{"compound": "Ru", "space_group": "P63/mmc", "system": "free-standing 1.07 nm thick (0001) film, 5 atomic layers, with 7.9 H atoms/nm² adsorbed in an ordered layer on the top face, 300 K, current along [11-20]", "method": "DFT (r2SCAN)", "remark": "not checked against measurements", "ballistic conductance per unit width G/W [G₀/nm]": 21.6, "specific ballistic conductance Gb/A [×10¹⁵ S/m²]": 1.57, "ballistic conductance per unit area relative to bulk": 1.07, "σ/σ_bulk (same constant τ)": 0.784, "ballistic conductance normalised by that of the bare film for the same transport direction": 0.887}
{"compound": "TiO2 anatase", "system": "pseudomorphic (112) layer, biaxial strain ε∥ = 0%, I41/amd, indexed on the ideal anatase cell with b ≥ a, one domain, constant-strain conditions at 0 K", "method": "DFT (PBEsol)", "remark": "the same calculation in r2SCAN+rVV10 missed its lab check", "average static dielectric constant": 52.0, "out-of-plane static dielectric constant": 55.0, "static k-value in the a direction": 63.2, "zero-frequency dielectric constant for E ∥ b": 63.2, "static permittivity parallel to the c axis": 29.6}
{"compound": "perovskite-type SrHfO3", "system": "I4/mcm film in (001) orientation, strained -3% along both in-plane directions", "method": "DFT (PBEsol)", "remark": "not checked against measurements; its symmetry isn't settled", "calculated Eg [eV]": 4.0}
{"compound": "polar orthorhombic (Pca21) ZrO2 with Ba on 3.12% of the cation sites and compensating vacancies on 1.56% of the O sites", "system": "(001) film at 0% biaxial strain, one quasi-random Zr31BaO63 cell, uniform polarization reversal with oxygen crossing the cation planes, through Pbcm", "method": "HSE06 on r2SCAN+rVV10 geometries", "remark": "not checked against measurements", "polarization switching barrier [meV per formula unit]": 158.2}
{"compound": "H abstraction from adsorbed AlH2(N(CH3)3), giving AlH(N(CH3)3)* + H*, on Rh(111)", "method": "RPBE//rev-vdW-DF2", "activation energy from the adsorbed reactant [eV]": 0.05}
{"compound": "the second intermediate in the aqueous cleavage of the B-N bond of B(OH)2-NHB(NH2)2 (a cluster model of boron nitride) by OH⁻", "system": "3 further explicit waters, etchant at 1 mol/L, associative path; at this point: adduct", "method": "B3LYP-D4/C-PCM", "length of the B–N bond to the leaving group [Å]": 1.700}
{"compound": "clean Si(111)-2×2 with adatoms", "system": "band of the antisymmetric deformation of CH3 bonded to Si (2 modes per cell) at the reacting site after the step SiH3CH3(g) → SiH2CH3* + H* (at an adatom and the nearest rest atom (bare Si and bare Si)), lateral cell size 1.5 nm²", "method": "rev-vdW-DF2", "remark": "the product may have lower forms", "intensity-weighted ⟨ν̃_harm⟩ [cm^-1]": 1399}
{"compound": "(-111) surface of monoclinic HfO2, bare at first, then loaded with 10.7 HBr per nm²", "system": "removal of one surface atom as HfBr4(g), lateral cell area of 1.31 nm²", "method": "rev-vdW-DF2//r2SCAN+rVV10", "remark": "not checked against measurements; a rebuilt layer, which a real surface needn't reach; an upper bound", "removal energy at the easiest site found, with any ligands taken from the surface [eV]": 2.20}
{"compound": "amorphous oxide of In and Zn in the atomic ratio 1:5", "system": "O atom (bonded to 2 In and 2 Zn; 3.23 Å from the defect) at interstitial H (charge -1; as H on metal; nearest metals Zn at 1.7 Å, Zn at 1.7 Å, In at 2.7 Å, In at 3.0 Å and Zn at 3.0 Å)", "method": "DFT (r2SCAN)", "remark": "such values missed their lab check; a learned potential made the glass; usually not the lowest form at this charge", "nuclear quadrupole coupling constant C_Q of ¹⁷O [MHz]": -2.31, "quadrupolar asymmetry": 0.53}
{"compound": "isolated neutral Sc–As diatomic system", "system": "lowest electronic state found, classical scattering, repulsive part of the potential, vs. center-of-mass energy", "method": "scalar-relativistic r2SCAN", "remark": "not checked against measurements", "diffusion cross section at 100 eV [Å²]": 3.85, "diffusion cross section at 300 eV [Å²]": 2.30, "diffusion cross section at 1000 eV [Å²]": 1.14, "diffusion cross section at 3000 eV [Å²]": 0.567}
{"compound": "O vacancy near the interface of monoclinic HfO2 with its (001) face on amorphous SiO2", "system": "0.6 Å into the amorphous SiO2 from interface 1, total charge +1, reaction: H in the O vacancy → the vacancy + H on a nearby anion", "method": "hybrid DFT (HSE06)", "remark": "one path at one site in one model; not checked against measurements", "barrier for the forward reaction [eV]": 2.14, "back-reaction barrier, Eb,rev [eV]": 0.88, "energy of reaction (final minus initial state) [eV]": 1.25}
{"compound": "the reaction CCHNCC* → CCHNC* + C* on Ni(111)", "method": "r2SCAN+rVV10//rev-vdW-DF2", "remark": "the same calculation in rev-vdW-DF2 missed its lab check", "activation energy from the adsorbed reactant [eV]": 1.37}
{"compound": "tungsten", "space_group": "Im-3m", "system": "1/2⟨111⟩ edge dislocation with an O interstitial, slip vector 1/2⟨111⟩ on (110), line sense along ⟨112⟩, one defect per 7.7 Å of dislocation length", "method": "DFT (PBEsol)", "shortest interatomic distance to O at the core [Å]": 2.05, "net charge of O at the dislocation core from Löwdin population analysis [e]": -0.57, "distance from the dislocation core center to the most stable site [Å]": 1.9, "excess Voronoi volume of its most stable site in the clean dislocation core [%]": 9.0}
{"compound": "tetragonal SnO2 (P42/mnm) with 4.17% of the Sn atoms replaced by Mo (1.1×10²¹ cm⁻³)", "system": "periodic dopants in the neutral charge state, lattice vectors of the r2SCAN-relaxed undoped host, spin-orbit effects omitted", "method": "DFT (r2SCAN)", "remark": "not checked against measurements; dopant states pin the Fermi level, so the carrier count is an estimate", "calculated mean energy of the majority-spin Mo d level in the gap (above the valence band edge) [eV]": 1.27, "calculated bottom of the majority-spin Mo d level in the gap (above the valence band edge) [eV]": 1.26, "calculated top of the majority-spin Mo d level in the gap (above the valence band edge) [eV]": 1.27, "filling of the majority-spin Mo d level in the gap [%]": 100, "share on Mo of the majority-spin Mo d level in the gap [%]": 76}
{"compound": "amorphous 2:1:1 indium-gallium-zinc oxide", "system": "In atom (bonded to 5 O and 1 H; to 6 O without the defect; 2.24 Å from the defect) at an O vacancy holding two H (charge +2; as one H on metal and a hydroxyl; the missing O was bonded to 2 In and 2 Zn; nearest metals Zn at 1.9 Å, In at 2.2 Å, In at 2.2 Å, Zn at 2.6 Å and Zn at 3.5 Å)", "method": "DFT (r2SCAN)", "remark": "such values missed their lab check, which had only other elements; a learned potential made the glass; the sign means little, as η is near 1", "¹¹⁵In nuclear quadrupole coupling constant (C_Q) [MHz]": 138, "quadrupolar asymmetry": 0.98}
{"compound": "Ti-doped SnO2 (P42/mnm, 2.08% of Sn sites substituted, 5.7×10²⁰ cm⁻³)", "system": "periodic dopants in the neutral charge state, lattice vectors of the r2SCAN-relaxed undoped host, spin-orbit effects omitted", "method": "TASK on r2SCAN geometries", "remark": "not checked against measurements", "electron–dopant coupling strength (RMS matrix element × cell volume, Δk = 0.57 Å⁻¹, 1.07 eV from the CB edge) [eV Å³]": 59}
{"compound": "cobalt disilicide", "system": "(3 7 5) face, fluorite structure, unreconstructed, vicinal to (111), terraces terminated by a complete Si-Co-Si trilayer, most stable edge termination in PBEsol at mid-range chemical potentials, lowest-coordinated atom 5-fold Si, Si excess of 1 per period relative to bulk plus terraces", "method": "r2SCAN+rVV10 on rescaled PBEsol geometries", "remark": "not checked against measurements", "E_vac − EF [eV]": 5.1}
{"compound": "amorphous oxide of Ga and Zn in the atomic ratio 1:2", "system": "O atom (bonded to 1 Ga and 3 Zn; 3.39 Å from the defect) at an O vacancy (charge +2; the missing O was bonded to 4 Zn; nearest metals Zn at 2.2 Å, Zn at 2.6 Å, Zn at 3.0 Å, Ga at 3.1 Å and Zn at 3.2 Å)", "method": "DFT (r2SCAN)", "remark": "such values missed their lab check; a learned potential made the glass", "nuclear quadrupole coupling constant C_Q of ¹⁷O [MHz]": -1.56, "quadrupolar asymmetry": 0.73}
{"compound": "a (111) superlattice of perovskite SrTiO3 and LaAlO3", "system": "1 and 1 cation planes in turn, stress-free, space group I-4", "method": "DFT (PBEsol)", "remark": "not checked against measurements; its symmetry isn't settled", "min. optical phonon freq. at Γ (40 atoms/cell, no NAC) [cm^-1]": 20, "highest zone-centre optical phonon frequency in the 40-atom cell without LO-TO splitting [cm^-1]": 785}
{"compound": "HF adsorbed on GaN(0001), with H on three in four of the top Ga atoms", "system": "coverage 0.95 per nm², intact", "method": "r2SCAN+rVV10", "remark": "the slab has an unscreened polarization field", "substrate deformation energy E_def,sub [eV]": 0.19, "adsorbate deformation energy [eV]": 0.12, "interaction energy (E_int) of the distorted fragments, adsorbate and surface [eV]": -1.19, "ΔEc,nl on adsorption (nonlocal dispersion term) [eV]": -0.11, "adsorption ΔZPE [eV]": 0.06, "highest harmonic vibrational frequency of the adsorbate [cm^-1]": 2697}
{"compound": "bare a-InGaZnO4 surface", "system": "Si atom (in H8NSi3; bonded to 3 H and N; Si-N 1.77 Å) of reacted trisilylamine (split into H8NSi3 (on O and Zn) and H (on Ga)), at a coverage of 0.86/nm²", "method": "r2SCAN on r2SCAN+rVV10 geometries", "remark": "one small patch, and a learned potential made the glass; other products may be lower", "Bader charge on Si in the ground state [e]": 2.72, "atoms-in-molecules (AIM) charge on Si with the core vacancy present and its charge counted [e]": 1.95, "Bader electrons gained by the adsorbate upon core-hole creation (overestimates the charge transfer)": 0.18}
{"compound": "NH3 on the N/Ti-terminated (100) surface of TiN", "method": "rev-vdW-DF2", "nearest surface Ti distance from adsorbate N [Å]": 2.29, "internal N-H bond length of the adsorbate [Å]": 1.02}
{"compound": "the reaction Mo(PF2)(PF3)2* → Mo(PF3)2* + PF2* on Mo(110)", "method": "r2SCAN+rVV10//rev-vdW-DF2", "remark": "this method puts whole depositions too far uphill", "reaction energy E_rxn, non-interacting separate adsorbates [eV]": -1.28}
{"compound": "LuCoGe2", "space_group": "Cmcm", "system": "r²SCAN geometry, a < c < b setting", "method": "DFT (PBEsol)", "ballistic-limit conductance per cross-sectional area, current crossing the (001) plane [×10¹⁵ S/m²]": 0.746, "ballistic-limit conductance per cross-sectional area, current crossing the (100) plane [×10¹⁵ S/m²]": 0.626, "ballistic-limit conductance per cross-sectional area, current crossing the (010) plane [×10¹⁵ S/m²]": 0.316, "ballistic-limit conductance per cross-sectional area, current crossing the (110) plane [×10¹⁵ S/m²]": 0.616, "ballistic-limit conductance per cross-sectional area, current crossing the (101) plane [×10¹⁵ S/m²]": 0.707, "ballistic-limit conductance per cross-sectional area, current crossing the (011) plane [×10¹⁵ S/m²]": 0.730}
{"compound": "near-interfacial V_O in model 2 of an amorphous SiO2/InGaZnO4 bilayer, both layers amorphous", "system": "a-InGaZnO4 side, 5.2 Å from interface 1, local coordination 1 Ga + 1 In + 2 Zn", "method": "hybrid DFT (HSE06)", "remark": "one site in one model; a metastable level; the glass itself may hold the carrier; not converged with the cell's size; this method missed its lab check", "vertical CTL (+1 → 0) referenced to the VBM of a-InGaZnO4 [eV]": 3.03, "E_rel (q: +1 → 0, after the vertical transition) [eV]": 0.99, "vertical CTL (0 → +1) referenced to the VBM of a-InGaZnO4 [eV]": 0.90, "E_rel (q: 0 → +1, after the vertical transition) [eV]": 1.14, "ΔQ = (Σ mi ΔR_i²)^½ between charge states +1 and 0 [amu^½ Å]": 4.5}
{"compound": "gas-phase silylation IrCp(CO)2 + SiH4 → Ir(SiH3)(CO)2 + CpH", "method": "PW6B95-D3(BJ)//ωB97X-D3(BJ)", "remark": "not checked against measurements; a lower saddle may exist", "enthalpy change at 298 K from the separated reactants to the singlet activated complex of step 2 of 2 [kJ mol⁻¹]": 128.0}
{"compound": "SiH3F* → SiH3* + F* on the Si/Ti-terminated C54-TiSi2(131) surface (lattice parameters a < b < c)", "method": "optB88-vdW//rev-vdW-DF2", "remark": "the same calculation in rev-vdW-DF2 missed its lab check", "activation energy from the adsorbed reactant [eV]": 0.17, "ETS − E(gas-phase reactant) [eV]": -1.04}
{"compound": "amorphous In-Ga-Zn oxide (In:Ga:Zn = 1:1:4)", "system": "In atom (bonded to 5 O at 2.04 to 2.19 Å), defect-free, quenched sample 3", "method": "r2SCAN with semicore states", "remark": "such values missed their lab check, which had only other elements; a learned potential made the glass", "¹¹⁵In nuclear quadrupole coupling constant (C_Q) [MHz]": 282}
{"compound": "diamond-cubic germanium", "system": "interstitial Au atom, dopant-favourable growth limit, μ_Au − μ_Au(elemental) = 0 eV", "method": "r2SCAN with HSE06 band edges", "remark": "an unsure finite-size correction; a lower state may be missing; the defect may not keep this charge in a larger cell; not checked against measurements", "formation energy E_f of the defect with charge +3 for a Fermi level at the top of the valence band [eV]": 3.25, "formation energy E_f of the defect with charge +2 for a Fermi level at the top of the valence band [eV]": 2.96}
{"compound": "organosilicate glass (SiCOH) with CH2 as a quarter of its bridges (modelled as Si32C16O48H32)", "system": "one Ne atom, at one cell's bottleneck, in a ring of 7 Si and 7 O atoms, centred 2.46 Å from the nearest atom of the undisturbed glass, closest contact Ne to O 2.57 Å", "method": "r2SCAN+rVV10", "remark": "not checked against measurements; the glass is a bond-switching model", "activation energy for permeation, from the gas phase to the top of the easiest path through the glass [eV]": 0.07, "Ea for diffusion (highest transition state on the easiest route through the glass vs. the most stable site) [eV]": 0.21, "ZPE correction to the permeation barrier [eV]": 0.02}
{"compound": "gaseous AlH2(CH3O)", "method": "PBE0-D3(BJ)", "Al-L bond length (L = O donor atom, central Al) [Å]": 1.687, "Al-L bond length (L = H donor atom, central Al) [Å]": 1.575, "intrinsic atomic orbital charge of the central Al atom [e]": 0.98, "QTAIM charge on the central Al atom [e]": 2.31}
{"compound": "α-MoO3 (010), clean surface", "system": "ligand transfer O* + MoF6 → O-MoF5* + F*, which hands F to a top Mo atom (originally bonded to 6 O), lateral cell area of 1.29 nm²", "method": "HSE06-D3(BJ)//r2SCAN+rVV10", "remark": "not checked against measurements; the slab may be too thin", "adsorption energy E_ads prior to reaction, with negative values for exothermic adsorption [eV]": -0.37, "energy change from the separated reactants to the product [eV]": 0.47}